Computed values

Ca₄AsPO [I4mm], holes by HSE06 + spin-orbit coupling => highest power factor over relaxation time (with a coefficient of at least 100 microvolt per K, 300 K) 6.1 ×10¹⁰ W/(m K² s)
RbOH·H₂O [Cmc2₁], CB electrons by HSE06 + spin-orbit coupling => highest power factor over relaxation time (300 K) 2.8 ×10¹⁰ W/(m K² s), highest power factor over relaxation time (600 K) 7.8 ×10¹⁰ W/(m K² s), highest power factor over relaxation time (900 K) 14 ×10¹⁰ W/(m K² s)
CaHfGeO₅ [C2/c], holes by HSE06 + spin-orbit coupling => highest power factor over relaxation time (300 K) 27 ×10¹⁰ W/(m K² s), highest power factor over relaxation time (600 K) 40 ×10¹⁰ W/(m K² s), highest power factor over relaxation time (900 K) 43 ×10¹⁰ W/(m K² s)
MgCd3Te4 [Amm2], electrons by r2SCAN + spin-orbit coupling => highest power factor over relaxation time (300 K) 1.3 ×10¹⁰ W/(m K² s), highest power factor over relaxation time (600 K) 3.7 ×10¹⁰ W/(m K² s), highest power factor over relaxation time (900 K) 6.6 ×10¹⁰ W/(m K² s)
Mg₂CdZnS₄ [I4̄2m], holes by r2SCAN + spin-orbit coupling => highest power factor over relaxation time (300 K) 22 ×10¹⁰ W/(m K² s), highest power factor over relaxation time (600 K) 56 ×10¹⁰ W/(m K² s), highest power factor over relaxation time (900 K) 80 ×10¹⁰ W/(m K² s)
ε-bismuth oxide [Pccn], CB electrons by HSE06 + spin-orbit coupling => highest power factor over relaxation time (300 K) 4.0 ×10¹⁰ W/(m K² s), highest power factor over relaxation time (600 K) 13 ×10¹⁰ W/(m K² s), highest power factor over relaxation time (900 K) 23 ×10¹⁰ W/(m K² s)
Sr₃Ga₂N₄ [Pnna], CB electrons by r2SCAN + spin-orbit coupling => highest power factor over relaxation time (300 K) 2.1 ×10¹⁰ W/(m K² s), highest power factor over relaxation time (600 K) 5.9 ×10¹⁰ W/(m K² s), highest power factor over relaxation time (900 K) 10 ×10¹⁰ W/(m K² s)
berlinite (aluminum phosphate) [P3₁21], CB electrons by HSE06 + spin-orbit coupling => highest power factor over relaxation time (300 K) 2.9 ×10¹⁰ W/(m K² s), highest power factor over relaxation time (600 K) 8.4 ×10¹⁰ W/(m K² s), highest power factor over relaxation time (900 K) 15 ×10¹⁰ W/(m K² s)
SrNb₄O₁₁ [P6₃22], CB electrons by r2SCAN + spin-orbit coupling => highest power factor over relaxation time (300 K) 15 ×10¹⁰ W/(m K² s), highest power factor over relaxation time (600 K) 24 ×10¹⁰ W/(m K² s), highest power factor over relaxation time (900 K) 27 ×10¹⁰ W/(m K² s)
BaSrAuP [F4̄3m], holes by r2SCAN + spin-orbit coupling (remark: The undoped crystal's own electrons and holes change the coefficient by 10 μV/K or more up to 10¹⁹ per cm³ at 900 K, and the second set's often at heavier doping and lower temperature too. Those values hang on the gap, and on giving electrons and holes the same relaxation time. r2SCAN usually makes a gap too narrow. HSE06 gives these bands a gap of 0.91 eV) => highest power factor over relaxation time (with a coefficient of at least 100 microvolt per K, 300 K) 27 ×10¹⁰ W/(m K² s)
LaMoO5 [P21/c], electrons by r2SCAN + spin-orbit coupling => highest power factor over relaxation time (300 K) 7.4 ×10¹⁰ W/(m K² s), highest power factor over relaxation time (600 K) 10 ×10¹⁰ W/(m K² s), highest power factor over relaxation time (900 K) 10 ×10¹⁰ W/(m K² s)
LaCuZnP₂ [P3m1], holes by r2SCAN + spin-orbit coupling (remark: The undoped crystal's own electrons and holes change the coefficient by 10 μV/K or more up to 10¹⁸ per cm³ at 300 K, up to 10¹⁹ at 600 K and up to 10²⁰ at 900 K, and the second set's often at heavier doping and lower temperature too. Those values, of which some even have their sign reversed, hang on the gap, and on giving electrons and holes the same relaxation time. r2SCAN usually makes a gap too narrow. HSE06 gives these bands a gap of 0.48 eV) => highest power factor over relaxation time (with a coefficient of at least 100 microvolt per K, 300 K) 6.7 ×10¹⁰ W/(m K² s), highest power factor over relaxation time (with a coefficient of at least 100 microvolt per K, 600 K) 25 ×10¹⁰ W/(m K² s)
Ba₂ZnAs₂ [Ibam], holes by r2SCAN + spin-orbit coupling (remark: The undoped crystal's own electrons and holes change the coefficient by 10 μV/K or more up to 10¹⁹ per cm³ at 900 K, and the second set's often at heavier doping and lower temperature too. Those values hang on the gap, and on giving electrons and holes the same relaxation time. r2SCAN usually makes a gap too narrow. HSE06 gives these bands a gap of 1.11 eV) => highest power factor over relaxation time (300 K) 28 ×10¹⁰ W/(m K² s), highest power factor over relaxation time (600 K) 48 ×10¹⁰ W/(m K² s), highest power factor over relaxation time (900 K) 61 ×10¹⁰ W/(m K² s)
HgCd₂Te₂Se [Cmc2₁], holes by r2SCAN + spin-orbit coupling (remark: The undoped crystal's own electrons and holes change the coefficient by 10 μV/K or more up to 10¹⁸ per cm³ at 600 K and up to 10¹⁹ at 900 K, and the second set's often at heavier doping and lower temperature too. Those values, of which some even have their sign reversed, hang on the gap, and on giving electrons and holes the same relaxation time. r2SCAN usually makes a gap too narrow. HSE06 gives these bands a gap of 0.78 eV) => highest power factor over relaxation time (300 K) 4.9 ×10¹⁰ W/(m K² s), highest power factor over relaxation time (600 K) 14 ×10¹⁰ W/(m K² s), highest power factor over relaxation time (900 K) 24 ×10¹⁰ W/(m K² s)
BiSbS₃ [Pnma], holes by r2SCAN + spin-orbit coupling (remark: The undoped crystal's own electrons and holes change the coefficient by 10 μV/K or more up to 10¹⁸ per cm³ at 900 K, and the second set's often at heavier doping and lower temperature too. Those values hang on the gap, and on giving electrons and holes the same relaxation time. r2SCAN usually makes a gap too narrow. HSE06 gives these bands a gap of 1.39 eV) => highest power factor over relaxation time (300 K) 13 ×10¹⁰ W/(m K² s), highest power factor over relaxation time (600 K) 24 ×10¹⁰ W/(m K² s), highest power factor over relaxation time (900 K) 33 ×10¹⁰ W/(m K² s)
hexalithium uranate [R3̄m], holes by r2SCAN + spin-orbit coupling => highest power factor over relaxation time (with a coefficient of at least 100 microvolt per K, 300 K) 6.8 ×10¹⁰ W/(m K² s)
half-Heusler HfPdSn, holes by HSE06 + spin-orbit coupling => highest power factor over relaxation time (300 K) 15 ×10¹⁰ W/(m K² s), highest power factor over relaxation time (600 K) 38 ×10¹⁰ W/(m K² s), highest power factor over relaxation time (900 K) 64 ×10¹⁰ W/(m K² s)
K3SiF7 [P4/mbm], electrons by HSE06 + spin-orbit coupling => highest power factor over relaxation time (300 K) 3.1 ×10¹⁰ W/(m K² s), highest power factor over relaxation time (600 K) 8.6 ×10¹⁰ W/(m K² s), highest power factor over relaxation time (900 K) 16 ×10¹⁰ W/(m K² s)
anduoite (ruthenium diarsenide), CB electrons by r2SCAN + spin-orbit coupling (remark: The undoped crystal's own electrons and holes change the coefficient by 10 μV/K or more up to 10¹⁸ per cm³ at 600 K and up to 10¹⁹ at 900 K, and the second set's often at heavier doping and lower temperature too. Those values hang on the gap, and on giving electrons and holes the same relaxation time. r2SCAN usually makes a gap too narrow. HSE06 gives these bands a gap of 0.97 eV) => highest power factor over relaxation time (300 K) 9.5 ×10¹⁰ W/(m K² s), highest power factor over relaxation time (600 K) 33 ×10¹⁰ W/(m K² s), highest power factor over relaxation time (900 K) 70 ×10¹⁰ W/(m K² s)
Na₂PtO₂ [Immm], holes by HSE06 + spin-orbit coupling => highest power factor over relaxation time (300 K) 36 ×10¹⁰ W/(m K² s), highest power factor over relaxation time (600 K) 57 ×10¹⁰ W/(m K² s), highest power factor over relaxation time (900 K) 64 ×10¹⁰ W/(m K² s)
cubic lead fluoride, holes by HSE06 + spin-orbit coupling => highest power factor over relaxation time (300 K) 46 ×10¹⁰ W/(m K² s), highest power factor over relaxation time (600 K) 65 ×10¹⁰ W/(m K² s), highest power factor over relaxation time (900 K) 73 ×10¹⁰ W/(m K² s)
SrYAgSe₂S [Cmcm], CB electrons by HSE06 + spin-orbit coupling => highest power factor over relaxation time (300 K) 3.7 ×10¹⁰ W/(m K² s), highest power factor over relaxation time (600 K) 11 ×10¹⁰ W/(m K² s), highest power factor over relaxation time (900 K) 21 ×10¹⁰ W/(m K² s)
scandium tantalate [Pnc2], CB electrons by HSE06 + spin-orbit coupling => highest power factor over relaxation time (with a coefficient of at least 100 microvolt per K, 300 K) 6.9 ×10¹⁰ W/(m K² s)
CsAlSiO4 [Pna21], holes by HSE06 + spin-orbit coupling => highest power factor over relaxation time (300 K) 20 ×10¹⁰ W/(m K² s), highest power factor over relaxation time (600 K) 26 ×10¹⁰ W/(m K² s), highest power factor over relaxation time (900 K) 27 ×10¹⁰ W/(m K² s)
ScAlCO [R3̄m], holes by r2SCAN + spin-orbit coupling (remark: The undoped crystal's own electrons and holes change the coefficient by 10 μV/K or more up to 10¹⁸ per cm³ at 600 K and up to 10¹⁹ at 900 K, and the second set's often at heavier doping and lower temperature too. Those values hang on the gap, and on giving electrons and holes the same relaxation time. r2SCAN usually makes a gap too narrow. HSE06 gives these bands a gap of 1.18 eV) => highest power factor over relaxation time (300 K) 12 ×10¹⁰ W/(m K² s), highest power factor over relaxation time (600 K) 23 ×10¹⁰ W/(m K² s), highest power factor over relaxation time (900 K) 32 ×10¹⁰ W/(m K² s)
Ag2AuAsS4 [I-4], electrons by r2SCAN + spin-orbit coupling (remark: The undoped crystal's own electrons and holes change the coefficient by 10 μV/K or more up to 10¹⁸ per cm³ at 600 K and up to 10¹⁹ at 900 K, and the second set's often at heavier doping and lower temperature too. Those values hang on the gap, and on giving electrons and holes the same relaxation time. r2SCAN usually makes a gap too narrow. HSE06 gives these bands a gap of 0.83 eV) => highest power factor over relaxation time (300 K) 0.97 ×10¹⁰ W/(m K² s), highest power factor over relaxation time (600 K) 3.4 ×10¹⁰ W/(m K² s), highest power factor over relaxation time (900 K) 10 ×10¹⁰ W/(m K² s)
BaAg2GeSe4 [I222], electrons by r2SCAN + spin-orbit coupling (remark: The undoped crystal's own electrons and holes change the coefficient by 10 μV/K or more up to 10¹⁸ per cm³ at 600 K and up to 10¹⁹ at 900 K, and the second set's often at heavier doping and lower temperature too. Those values hang on the gap, and on giving electrons and holes the same relaxation time. r2SCAN usually makes a gap too narrow. HSE06 gives these bands a gap of 0.93 eV) => highest power factor over relaxation time (with a coefficient of at least 100 microvolt per K, 300 K) 3.8 ×10¹⁰ W/(m K² s), highest power factor over relaxation time (with a coefficient of at least 100 microvolt per K, 600 K) 12 ×10¹⁰ W/(m K² s)
CaInNbO₅ [C2/c], CB electrons by HSE06 + spin-orbit coupling => highest power factor over relaxation time (300 K) 3.7 ×10¹⁰ W/(m K² s), highest power factor over relaxation time (600 K) 12 ×10¹⁰ W/(m K² s), highest power factor over relaxation time (900 K) 22 ×10¹⁰ W/(m K² s)
potassium thiocyanate [Pbcm], CB electrons by HSE06 + spin-orbit coupling => highest power factor over relaxation time (300 K) 11 ×10¹⁰ W/(m K² s), highest power factor over relaxation time (600 K) 31 ×10¹⁰ W/(m K² s), highest power factor over relaxation time (900 K) 44 ×10¹⁰ W/(m K² s)
Tl2O [R-3m], electrons by r2SCAN + spin-orbit coupling (remark: The undoped crystal's own electrons and holes change the coefficient by 10 μV/K or more up to 10¹⁸ per cm³ at 600 K and up to 10¹⁹ at 900 K, and the second set's often at heavier doping and lower temperature too. Those values hang on the gap, and on giving electrons and holes the same relaxation time. r2SCAN usually makes a gap too narrow. HSE06 gives these bands a gap of 0.89 eV) => highest power factor over relaxation time (300 K) 14 ×10¹⁰ W/(m K² s), highest power factor over relaxation time (600 K) 38 ×10¹⁰ W/(m K² s), highest power factor over relaxation time (900 K) 71 ×10¹⁰ W/(m K² s)
ZrTiSe₄ [P2/m], CB electrons by HSE06 + spin-orbit coupling => highest power factor over relaxation time (with a coefficient of at least 100 microvolt per K, 300 K) 16 ×10¹⁰ W/(m K² s)
ZrPtSi [Pnma], holes by r2SCAN + spin-orbit coupling (remark: The undoped crystal's own electrons and holes change the coefficient by 10 μV/K or more up to 10²¹ per cm³ at 300 K, up to 10²¹ at 600 K and up to 10²¹ at 900 K, and the second set's often at heavier doping and lower temperature too. Those values, of which some even have their sign reversed, hang on the overlap, and on giving electrons and holes the same relaxation time. HSE06 gives these bands no gap) => highest power factor over relaxation time (300 K) 10 ×10¹⁰ W/(m K² s), highest power factor over relaxation time (600 K) 12 ×10¹⁰ W/(m K² s), highest power factor over relaxation time (900 K) 7.0 ×10¹⁰ W/(m K² s)